Calculated properties

HSE06 gives Ba$_{11}$Ta$_{4}$V$_{4}$O$_{31}$ (R$\bar{3}$m, No. 166) a calculated lowest direct bandgap of 4.56 eV. HSE06 predicts that CsRb2Au3Te3 (R-3c) has a calculated lowest direct bandgap of 2.47 eV. PBE gives LiNiVF$_{6}$ (P4$_{2}$nm, No. 102) a calculated lowest direct bandgap of 0.34 eV. r2SCAN predicts that NaOsB$_{2}$O$_{6}$ (P2$_{1}$, No. 4) has a calculated lowest direct bandgap of 0.93 eV. HSE06 gives Rb$_{4}$I$_{3}$Br (R$\bar{3}$m, No. 166) a calculated lowest direct bandgap of 4.95 eV. r²SCAN+rVV10 predicts that Y(OH)F$_{2}$·H$_{2}$O (Pbcm, No. 57) has a calculated lowest direct bandgap of 6.28 eV. r²SCAN+U predicts that CaNi(SeO$_{3}$)$_{2}$ (C2/c, No. 15) has a calculated lowest direct bandgap of 3.92 eV. r²SCAN+rVV10 predicts that tetragonal K2HgSnTe4 (I-42m, no. 121) has a calculated lowest direct bandgap of 0.95 eV. HSE06 predicts that KAs$_{2}$F$_{7}$ (Imm2, No. 44) has a calculated lowest direct bandgap of 6.86 eV. r²SCAN+U gives ZnMn2Cl6 (P42/mnm) a calculated lowest direct bandgap of 3.83 eV. r2SCAN gives SrCrO$_{2}$ (Cmcm, No. 63) a calculated lowest direct bandgap of 1.50 eV. r²SCAN+U predicts that LiFe$_{2}$(PO$_{4}$)$_{2}$ (Cm, No. 8) has a calculated lowest direct bandgap of 0.99 eV.